Calculations on gaseous W(OMe)3 (name: trimethoxotungsten) with PBE0-D3(BJ)//ωB97X-D3(BJ) (remark: not checked against measurements) yield a VIE of 6.09 eV, an IE_ad of 5.40 eV, an adiabatic electron affinity of 0.29 eV and an anion VDE of 0.46 eV.